DFT results

monoclinic ordered SnSe0.5Te0.5 (space group C2/m); rev-vdW-DF2; V/N 29.3 Å3/atom